A S monovacancy ($\mathrm{V_{S}}$) in 2H-MoS$_{2}$ (net spin 0 μB at charge 0 and 1 μB at charge -1) was studied in DD-r²SCAN (remark: may be a broken-symmetry spin state; from an extrapolated curve; such barriers missed their lab check, and real ones can be far lower), where its classical electron trapping barrier from configuration-coordinate potential energy curves, defect charge 0 before capture equals 0.90 eV.
Rh incorporated on the Mg sublattice ($\mathrm{Rh_{Mg}}$) in MgO (net spin 1 μB at charge +2 and 0 μB at charge +1) was studied in HSE06 (remark: such barriers missed their lab check, and real ones can be far lower), where its classical hole capture barrier at charge +1 from the configuration coordinate diagram equals 0.03 eV and its Marcus barrier height for hole trapping at the defect with charge +1 equals 0.03 eV.
Within DD-r²SCAN, Fe on Zr's site in monoclinic ZrO2 in P21/c (net spin 4 μB at charge 0 and 5 μB at charge -1) (remark: the spin is unsure; such barriers missed their lab check, and real ones can be far lower) is found to have a classical electron trapping barrier from configuration-coordinate potential energy curves, defect charge 0 before capture of 2.30 eV.
Within DD-r²SCAN, a vacancy–Ga defect pair ($\mathrm{V_{In}}$–$\mathrm{Ga_{In}}$) in bixbyite In$_{2}$O$_{3}$ (on the In site with 6 O neighbours at a mean 2.19 Å and the In site with 6 O neighbours at a mean 2.19 Å, net spin 3 μB at charge +2 and 2 μB at charge +1) (remark: the same atoms are lower as another defect; the host also self-traps holes; such barriers missed their lab check, and real ones can be far lower) is found to have a classical hole capture barrier at charge +1 from the configuration coordinate diagram of 0.00 eV and a Marcus barrier height for hole trapping at the defect with charge +1 of 0.00 eV.
Within r2SCAN, Mg on Hf's site in HfO2 in Pca21 (net spin 1 μB at charge +1 and 0 μB at charge 0, in a metastable form at charge 0) (remark: the same atoms are lower as another defect; from an extrapolated curve; such barriers missed their lab check, and real ones can be far lower) is found to have a classical electron trapping barrier from configuration-coordinate potential energy curves, defect charge +1 before capture of 2.36 eV, a classical hole capture barrier at charge 0 from the configuration coordinate diagram of 0.13 eV and a Marcus barrier height for hole trapping at the defect with charge 0 of 0.15 eV.
Within DD-r²SCAN, a F–Hf defect pair ($\mathrm{F_{i}}$–$\mathrm{Hf_{Si}}$) in α-quartz SiO$_{2}$ in #154 (net spin 1 μB at charge 0 and 0 μB at charge -1, in a metastable form at charge 0) (remark: from an extrapolated curve; such barriers missed their lab check, and real ones can be far lower) is found to have a classical hole capture barrier at charge -1 from the configuration coordinate diagram of 0.43 eV.
Within r2SCAN, a Cr–Zn defect pair ($\mathrm{Cr_{i}}$–$\mathrm{Zn_{Si}}$) in Si (net spin 4 μB at charge 0 and 5 μB at charge -1) (remark: from an extrapolated curve; such barriers missed their lab check, and real ones can be far lower) is found to have a classical hole capture barrier at charge -1 from the configuration coordinate diagram of 1.51 eV.
Within DD-r²SCAN, a Sc monovacancy ($\mathrm{V_{Sc}}$) in C-type Sc$_{2}$O$_{3}$ (on the Sc site with 6 O neighbours at a mean 2.12 Å, net spin 1 μB at charge +2 and 0 μB at charge +1) (remark: the same atoms are lower as another defect; the spin is unsure; may be a broken-symmetry spin state; such barriers missed their lab check, and real ones can be far lower) is found to have a classical hole capture barrier at charge +1 from the configuration coordinate diagram of 0.00 eV and a Marcus barrier height for hole trapping at the defect with charge +1 of 0.00 eV.
Within HISS, Zn on Y's site in cubic Y2O3 in Ia-3 (on the Y site with 6 O neighbours at a mean 2.28 Å, net spin 1 μB at charge 0 and 0 μB at charge -1) (remark: the same atoms are lower as another defect; the host also self-traps holes; from an extrapolated curve; such barriers missed their lab check, and real ones can be far lower) is found to have a classical hole capture barrier at charge -1 from the configuration coordinate diagram of 0.03 eV.
Within r2SCAN, Ta incorporated on the Ga sublattice ($\mathrm{Ta_{Ga}}$) in GaAs (net spin 0 μB at charge +2 and 1 μB at charge +1) (remark: from an extrapolated curve; such barriers missed their lab check, and real ones can be far lower) is found to have a classical electron trapping barrier from configuration-coordinate potential energy curves, defect charge +2 before capture of 1.64 eV.
A N–H defect pair ($\mathrm{N_{i}}$–$\mathrm{H_{i}}$) in GaN (net spin 0 μB at charge +2 and 1 μB at charge +1) was studied in r2SCAN (remark: a lower electronic state was found; the pair isn't bound at some charges; one charge would lose its carrier to a band; from an extrapolated curve; such barriers missed their lab check, and real ones can be far lower), where its classical electron trapping barrier from configuration-coordinate potential energy curves, defect charge +2 before capture equals 0.87 eV.
Os incorporated on the Ti sublattice ($\mathrm{Os_{Ti}}$) in tetragonal SrTiO$_{3}$ (net spin 1 μB at charge -1 and 0 μB at charge -2) was studied in DD-r²SCAN (remark: the carrier changes its orbital on the way; depends on the cell's size; may include a distortion of the host itself; such barriers missed their lab check, and real ones can be far lower), where its classical electron trapping barrier from configuration-coordinate potential energy curves, defect charge -1 before capture equals 0.00 eV and its non-radiative electron-capture barrier by Marcus theory, starting from charge state -1 equals 0.00 eV.
Within DD-r²SCAN, an O monovacancy ($\mathrm{V_{O}}$) in ZrSiO$_{4}$ in #141 (net spin 0 μB at charge 0 and 1 μB at charge -1) (remark: from an extrapolated curve; such barriers missed their lab check, and real ones can be far lower) is found to have a classical electron trapping barrier from configuration-coordinate potential energy curves, defect charge 0 before capture of 0.03 eV.
Within HSE06, a F–Si defect pair ($\mathrm{F_{i}}$–$\mathrm{Si_{C}}$) in 4H-SiC (on the hexagonal site of C, net spin 0 μB at charge +1 and 1 μB at charge 0, in a metastable form at charge +1) (remark: one charge is never the lowest (negative U); the carrier changes its orbital on the way; one vibration describes it poorly; from an extrapolated curve; such barriers missed their lab check, and real ones can be far lower) is found to have a classical electron trapping barrier from configuration-coordinate potential energy curves, defect charge +1 before capture of 0.14 eV, a non-radiative electron-capture barrier by Marcus theory, starting from charge state +1 of 0.05 eV and a Marcus barrier height for hole trapping at the defect with charge 0 of 0.00 eV.
Within HISS, Ag on In's site in zinc-blende InP in F-43m (net spin 1 μB at charge -1 and 0 μB at charge -2) (remark: such barriers missed their lab check, and real ones can be far lower) is found to have a classical electron trapping barrier from configuration-coordinate potential energy curves, defect charge -1 before capture of 0.72 eV, a non-radiative electron-capture barrier by Marcus theory, starting from charge state -1 of 0.99 eV and a Marcus barrier height for hole trapping at the defect with charge -2 of 0.53 eV.
Within r2SCAN, Co incorporated on the Ti sublattice ($\mathrm{Co_{Ti}}$) in anatase (TiO$_{2}$) (net spin 3 μB at charge +2 and 2 μB at charge +1, in a metastable form at charge +2) (remark: the same atoms are lower as another defect; from an extrapolated curve; such barriers missed their lab check, and real ones can be far lower) is found to have a classical electron trapping barrier from configuration-coordinate potential energy curves, defect charge +2 before capture of 1.00 eV and a non-radiative electron-capture barrier by Marcus theory, starting from charge state +2 of 1.24 eV.
Mg on Zn's site next to a vacancy of Zn in InGaZnO4 in P2/m (with its cations ordered, net spin 1 μB at charge -1 and 0 μB at charge -2) was studied in HISS (remark: one charge is never the lowest (negative U); the carrier changes its orbital on the way; from an extrapolated curve; such barriers missed their lab check, and real ones can be far lower), where its classical hole capture barrier at charge -2 from the configuration coordinate diagram equals 0.02 eV.
Within r2SCAN, P incorporated on the O sublattice ($\mathrm{P_{O}}$) in rutile SnO$_{2}$ (net spin 0 μB at charge +7 and 1 μB at charge +6, in a metastable form at charge +6) (remark: it has rearranged away from the named sites; one charge is never the lowest (negative U); an unsure charge correction; such barriers missed their lab check, and real ones can be far lower) is found to have a classical hole capture barrier at charge +6 from the configuration coordinate diagram of 0.04 eV.
Ti incorporated on the Ga sublattice ($\mathrm{Ti_{Ga}}$) in GaP (net spin 1 μB at charge 0 and 2 μB at charge -1) was studied in r2SCAN (remark: such barriers missed their lab check, and real ones can be far lower), where its classical electron trapping barrier from configuration-coordinate potential energy curves, defect charge 0 before capture equals 0.78 eV and its non-radiative electron-capture barrier by Marcus theory, starting from charge state 0 equals 0.75 eV.